The iridium interstitial (Ir$_{i}$) in quartz (SiO$_2$) (space group P3$_2$21) (charge +2, spin 1/2, about C1 symmetry, nucleus: O with 2 Si at 1.68 to 1.70 Å and 1 Ir at 2.19 Å, 2.19 Å from the atom with the most spin) was studied in r²SCAN on HSE06 geometries, where its quadrupole coupling eQVzz/h of ¹⁷O equals 6.34 MHz and its net spin on the atom (in its Voronoi cell) equals 0.003 electrons.
A zirconium–barium defect pair (Zr$_{Hf}$–Ba$_{Hf}$) in monoclinic HfO$_2$ (space group P2$_1$/c) (charge -1, spin 1/2, about C1 symmetry, nucleus: O with 2 Hf at 2.00 to 2.07 Å, 1 O at 2.04 Å and 1 Ba at 2.45 Å, 2.04 Å from the atom with the most spin) was studied in r²SCAN on HSE06 geometries (remark: this charge is never the stable one), where its quadrupole coupling eQVzz/h of ¹⁷O equals -6.14 MHz and its net spin on the atom (in its Voronoi cell) equals 0.425 electrons.
Within r²SCAN on HSE06 geometries, a silicon–carbon defect pair (Si$_{Al}$–C$_{Al}$) in sapphire (Al$_2$O$_3$) (charge -1, spin 1/2, about C1 symmetry, nucleus: O with 1 C at 1.43 Å and 3 Al at 1.92 to 2.07 Å, 1.43 Å from the atom with the most spin) is found to have a quadrupole coupling eQVzz/h of ¹⁷O of -7.82 MHz and a net spin on the atom (in its Voronoi cell) of 0.056 electrons.
Within r²SCAN on HSE06 geometries, a vacancy–lithium defect pair (V$_{O}$–Li$_{Mg}$) in MgO (charge 0, spin 1/2, about C4v symmetry, nucleus: O with 6 Mg at 2.09 to 2.11 Å, 4.66 Å from the atom with the most spin, mean of 4 alike) is found to have a quadrupole coupling eQVzz/h of ¹⁷O of -0.05 MHz and a net spin on the atom (in its Voronoi cell) of 0.001 electrons.
A titanium–phosphorus defect pair (Ti$_{Hf}$–P$_{Si}$) in HfSiO$_4$ (space group I4$_1$/amd) (charge 0, spin 1/2, about C2v symmetry, nucleus: O with 1 Si at 1.62 Å, 1 Hf at 2.10 Å and 1 Ti at 2.14 Å, 2.14 Å from the atom with the most spin, mean of 2 alike) was studied in HSE06 hybrid DFT (remark: the sign means little, as η is near 1), where its quadrupole coupling eQVzz/h of ¹⁷O equals -2.83 MHz and its field-gradient asymmetry η equals 0.92.
Within r²SCAN on HSE06 geometries, a silicon–aluminum defect pair (Si$_{Zr}$–Al$_{Zr}$) in monoclinic ZrO$_2$ (space group P2$_1$/c) (charge 0, spin 1/2, about C1 symmetry, nucleus: O with 1 Si at 1.66 Å and 2 Zr at 2.21 to 2.78 Å, 2.12 Å from the atom with the most spin) (remark: a lower, rearranged state exists) is found to have a quadrupole coupling eQVzz/h of ¹⁷O of 5.54 MHz and a net spin on the atom (in its Voronoi cell) of 0.374 electrons.
Within r²SCAN on HSE06 geometries, F on O's site next to Mg on Hf's site in HfZrO4 (space group Pc) (polar orthorhombic phase, Hf and Zr in alternate (001) planes, charge 0, spin 1/2, on the O site with 1 Hf and 2 Zr at a mean 2.11 Å, about C1 symmetry, nucleus: O with 1 Hf at 2.00 Å, 1 Zr at 2.10 Å and 1 Mg at 2.16 Å, 2.63 Å from the atom with the most spin) (remark: this charge is never the stable one) is found to have a quadrupole coupling eQVzz/h of ¹⁷O of -1.02 MHz and a net spin on the atom (in its Voronoi cell) of 0.077 electrons.
Within r²SCAN on HSE06 geometries, a cadmium substitutional on germanium (Cd$_{Ge}$) in rutile GeO$_2$ (space group P4$_2$/mnm) (charge 0, spin 1, about D2h symmetry, nucleus: O with 2 Ge at 1.84 Å and 1 Cd at 2.04 Å, 2.04 Å from the atom with the most spin, mean of 2 alike) is found to have a quadrupole coupling eQVzz/h of ¹⁷O of 8.73 MHz and a net spin on the atom (in its Voronoi cell) of 0.188 electrons.